First-principles data

crystal & space group & system & functional & remark & result \\
\hline
CaZn2N2 & P-3m1 & - & DFT-PBE & - & hole mass (harmonic mean over directions) 0.240 m_e \\
CdZnS2 & P3m1 & - & DFT-PBEsol & - & hole mass (harmonic mean over directions) 0.464 m_e \\
Hf$_{2}$SiN$_{4}$ & No. 9 & - & GLLB-SC & - & hole mass (harmonic mean over directions) 2.238 m_e \\
HfZrGe$_{2}$O$_{8}$ & No. 82 & - & DFT-PBE & doubtful & hole mass (harmonic mean over directions) 1.465 m_e \\
chalcopyrite MgSiP2 & I-42d & - & GLLB-SC & - & hole mass (harmonic mean over directions) 0.391 m_e \\
Li$_{8}$CeO$_{6}$ & No. 148 & - & DFT-PBEsol & - & hole mass (harmonic mean over directions) 2.059 m_e \\
CdMnSeTe & No. 160 & under uniaxial strain of +1% in the [0001] direction & DFT-PBEsol & not the ground state & hole mass (harmonic mean over directions) 0.114 m_e; largest spin moment on one atom 4.243 μB; energy relative to the unstrained cell 0.413 meV/atom; uniaxial stress, positive in tension 0.499 GPa \\
alpha-trigermanium tetranitride & - & +4.5% (0001) biaxial strain & DFT (LDA) & doubtful & hole mass (harmonic mean over directions) 1.252 m_e; energy relative to the unstrained cell 53.87 meV/atom \\